- CsLiFeS2 (Cmme), As substituting for S, 1 in 12: N12 (remark: doubtful: the moment doesn't fit the electron count, so bands are partly filled on this k-mesh) net spin magnetization integrated over the cell 22.77 μ_B, largest local spin magnetic moment μ<sub>spin</sub> 3.175 μ_B
- Al<sub>9</sub>Cu<sub>2</sub>Pt<sub>4</sub> (P3m1), Hg substitutional on Al (HgAl) (site 6 of 9), site fraction 1/27: DFT-r2SCAN N(E) within ~0.4 eV of E<sub>F</sub> 0.187 states/eV per atom
- RbCrVCl6, (11-20) film, about 9 Å thick: DFT-HSE06 EA 5.18 eV
- SrGeF<sub>6</sub> (R-3m), (11-20) facet, t<sub>film</sub> = 7.1 Å: HSEsol calculated E<sub>g</sub> 8.39 eV
- W<sub>2</sub>Ta (C2/m), (001) facet, t<sub>film</sub> = 18.2 Å: DFT-PBEsol surface energy per unit area 3.68 J m⁻²
- Ga<sub>2</sub>Ir<sub>4</sub>ScMg (P4/mmm): HSE03 N(E) within ~0.4 eV of E<sub>F</sub> 0.153 states/eV per atom, G<sub>H</sub> 112.9 GPa, E<sub>VRH</sub> 287.6 GPa, elastic tensor component C<sub>11</sub> 370.3 GPa, elastic tensor component C<sub>12</sub> 117.2 GPa, elastic tensor component C<sub>13</sub> 147.5 GPa
- Ga<sub>3</sub>AgPt<sub>4</sub>La<sub>2</sub> (P-4m2): DFT-HSE06 calculated E<sub>g</sub> 0.00 eV
- MgB<sub>2</sub>C<sub>2</sub> (Pnnm), neutral B vacancy (VB), 60 atoms per supercell: r²SCAN+rVV10 net spin magnetization integrated over the cell 1 μ_B, largest local spin magnetic moment μ<sub>spin</sub> 0.233 μ_B
- ZnCd<sub>4</sub>S<sub>3</sub>Se<sub>2</sub> (Cm), neutral Se vacancy (VSe) (next to 4 Cd), 30-atom cell, μ<sub>i</sub> = μ<sub>i</sub>(pure element): DFT-HSE06 (remark: doubtful: it includes the strain energy of another functional's geometry) energy of formation 2.82 eV
- In<sub>3</sub>Mg<sub>8</sub> (C2/m), (110) facet, t<sub>film</sub> = 8.1 Å: mBEEF N(E) within ~0.2 eV of E<sub>F</sub> 0.449 states/eV per atom
- Sc<sub>3</sub>GeN<sub>2</sub> (P6<sub>3</sub>/mmc), As substitutional on N (AsN), site fraction 1/12: DFT-HSE06 N(E) within ~0.4 eV of E<sub>F</sub> 0.164 states/eV per atom
- V<sub>3</sub>S<sub>2</sub> (I4/mmm), freestanding sheet, 3 layers thick: rVV10 electron work function 4.52 eV
- Pd<sub>4</sub>La<sub>3</sub>Ca<sub>3</sub> (C2): r²SCAN+SOC N(E) within ~0.4 eV of E<sub>F</sub> 0.726 states/eV per atom
- SrIrBN (P4/nmm), (100) surface, 16.9 Å film: DFT-r2SCAN electron work function 3.64 eV
- GeSb2Te4 (R3m), Si substituting for Te (next to 6 Sb), 1 in 28: rVV10 calculated widest gap in the density of states around E<sub>F</sub> 0.301 eV, calculated HOMO-LUMO energy gap ΔE<sub>HL</sub> 0.000 eV
- InCdLiSe<sub>3</sub> (Cm): DFT-PBEsol effective mass of electrons 0.14 m0